First-principles data

Crystal & Symmetry & Method & Result \\
\hline
C$_{10}$H$_6$CoN$_6$NaO$_8$ & P$\bar{1}$ & r2SCAN+rVV10 & mean Bader charge (Na) 0.90 e; mean Bader charge (Co) 1.36 e; mean Bader charge (C) 0.81 e; mean Bader charge (O) -0.88 e; mean Bader charge (N) -0.69 e; mean Bader charge (H) 0.14 e \\
Ag$_2$AuSe$_4$Si & I$\bar{4}$2m & r2SCAN+rVV10 & mean Bader charge (Ag) 0.35 e; mean Bader charge (Au) 0.12 e; mean Bader charge (Si) 2.16 e; mean Bader charge (Se) -0.74 e \\
RaCuScSe3 & Cmcm & r2SCAN+rVV10 & mean Bader charge (Ra) 1.48 e; mean Bader charge (Cu) 0.33 e; mean Bader charge (Sc) 1.80 e; mean Bader charge (Se) -1.20 e \\
C$_{13}$H$_{13}$NO$_2$ & Cc & r2SCAN+rVV10 & mean Bader charge (C) 0.21 e; mean Bader charge (H) 0.06 e; mean Bader charge (O) -1.12 e; mean Bader charge (N) -1.25 e \\
spodiosite-type AsCa$_2$ClO$_4$ & - & DFT (r2SCAN) & mean Bader charge (Ca) 1.65 e; mean Bader charge (As) 2.79 e; mean Bader charge (O) -1.32 e; mean Bader charge (Cl) -0.81 e \\
BaO$_7$P$_2$Pt & Pnma & DFT (r2SCAN) & mean Bader charge (Ba) 1.74 e; mean Bader charge (Pt) 0.93 e; mean Bader charge (P) 3.86 e; mean Bader charge (O) -1.49 e \\
NiSnF4 & P-1 & r2SCAN+U & mean Bader charge (Ni) 1.50 e; mean Bader charge (Sn) 1.62 e; mean Bader charge (F) -0.78 e \\
Tb5Ge3B & P63/mcm & DFT (r2SCAN) & mean Bader charge (Tb) 1.45 e; mean Bader charge (Ge) -1.86 e; mean Bader charge (B) -1.67 e \\
famatinite-type Cu$_3$SbSe$_4$ & - & DFT (r2SCAN) & mean Bader charge (Cu) 0.44 e; mean Bader charge (Sb) 1.03 e; mean Bader charge (Se) -0.58 e \\
Mg$_3$N$_4$SrTi & I4$_1$/a & DFT (r2SCAN) & mean Bader charge (Sr) 1.49 e; mean Bader charge (Mg) 1.68 e; mean Bader charge (Ti) 1.94 e; mean Bader charge (N) -2.12 e \\
C$_{12}$H$_{17}$NO$_3$S & P$\bar{1}$ & r2SCAN+rVV10 & mean Bader charge (C) 0.14 e; mean Bader charge (H) 0.06 e; mean Bader charge (O) -1.33 e; mean Bader charge (N) -1.28 e; mean Bader charge (S) 2.62 e \\
AgLi$_2$Se$_4$U & P2/m & DFT (r2SCAN) & mean Bader charge (Li) 0.90 e; mean Bader charge (Ag) 0.42 e; mean Bader charge (U) 1.99 e; mean Bader charge (Se) -1.05 e \\
Ag$_2$Sc$_{13}$ & P$\bar{1}$ & DFT (r2SCAN) & mean Bader charge (Sc) 0.47 e; mean Bader charge (Ag) -2.54 e \\
CaGa$_3$Ni$_2$ & P6/mmm & DFT (r2SCAN) & mean Bader charge (Ca) 1.37 e; mean Bader charge (Ni) -0.47 e; mean Bader charge (Ga) -0.14 e \\
Ga$_2$SrTe$_4$ & I4/m & r2SCAN+rVV10 & mean Bader charge (Sr) 1.56 e; mean Bader charge (Ga) 0.70 e; mean Bader charge (Te) -0.74 e \\
AsFeHLiO$_5$ & P$\bar{1}$ & r2SCAN+U & mean Bader charge (Li) 0.91 e; mean Bader charge (Fe) 2.02 e; mean Bader charge (H) 0.60 e; mean Bader charge (As) 2.85 e; mean Bader charge (O) -1.28 e \\
CsTe2O6 & R-3m & DFT (r2SCAN) & mean Bader charge (Cs) 0.91 e; mean Bader charge (Te) 3.24 e; mean Bader charge (O) -1.23 e \\
Br$_2$Hg$_3$Se$_2$ & C2/m & r2SCAN+rVV10 & mean Bader charge (Hg) 0.52 e; mean Bader charge (Se) -0.21 e; mean Bader charge (Br) -0.58 e \\
CuNiZr & Cmcm & DFT (r2SCAN) & mean Bader charge (Zr) 1.53 e; mean Bader charge (Ni) -1.09 e; mean Bader charge (Cu) -0.45 e \\
C18N2S2Br2F10 & P21/c & r2SCAN+rVV10 & mean Bader charge (C) 0.46 e; mean Bader charge (N) -1.21 e; mean Bader charge (S) 0.40 e; mean Bader charge (Br) 0.04 e; mean Bader charge (F) -0.67 e \\
Rh$_5$TaTi$_2$ & Pbam & DFT (r2SCAN) & mean Bader charge (Ti) 1.54 e; mean Bader charge (Ta) 1.48 e; mean Bader charge (Rh) -0.91 e \\
Ca2Cu3Al2 & C2/m & DFT (r2SCAN) & mean Bader charge (Ca) 1.33 e; mean Bader charge (Cu) -1.32 e; mean Bader charge (Al) 0.65 e \\
PuBr3-type Cl$_3$Dy & - & r2SCAN+rVV10 & mean Bader charge (Dy) 2.12 e; mean Bader charge (Cl) -0.71 e \\
KLiS & P4/nmm & DFT (r2SCAN) & mean Bader charge (K) 0.78 e; mean Bader charge (Li) 0.88 e; mean Bader charge (S) -1.66 e \\
As$_4$Sc$_5$Te & Immm & DFT (r2SCAN) & mean Bader charge (Sc) 1.66 e; mean Bader charge (As) -1.74 e; mean Bader charge (Te) -1.30 e \\
BaCoLa$_2$S$_5$ & I4/mcm & DFT (r2SCAN) & mean Bader charge (Ba) 1.54 e; mean Bader charge (La) 1.90 e; mean Bader charge (Co) 0.89 e; mean Bader charge (S) -1.25 e \\
Ba3SiBr2 & Immm & r2SCAN+rVV10 & mean Bader charge (Ba) 1.30 e; mean Bader charge (Si) -2.13 e; mean Bader charge (Br) -0.88 e \\
VZn$_2$ & Cmcm & DFT (r2SCAN) & mean Bader charge (V) 0.55 e; mean Bader charge (Zn) -0.27 e \\
Cl$_4$FrTl$_3$ & Cmmm & r2SCAN+rVV10 & mean Bader charge (Fr) 0.86 e; mean Bader charge (Tl) 0.73 e; mean Bader charge (Cl) -0.76 e \\
TiVIrAl & F-43m & DFT (r2SCAN) & mean Bader charge (Ti) 1.36 e; mean Bader charge (V) 0.55 e; mean Bader charge (Ir) -3.52 e; mean Bader charge (Al) 1.61 e \\
AlPt$_2$Rh$_8$ & C2/m & DFT (r2SCAN) & mean Bader charge (Rh) -0.19 e; mean Bader charge (Pt) -0.28 e; mean Bader charge (Al) 2.08 e \\
As$_2$CaCuMn & I$\bar{4}$m2 & DFT (r2SCAN) & mean Bader charge (Ca) 1.47 e; mean Bader charge (Mn) 0.81 e; mean Bader charge (Cu) 0.07 e; mean Bader charge (As) -1.17 e \\